Computed values

[DFT (PBEsol)] cubic WTlO3 (space group Pm-3m, no. 221): volume per atom = 13 Å³/atom
[r²SCAN+rVV10] CsTaB6O12 (space group R-3): volume per atom = 12 Å³/atom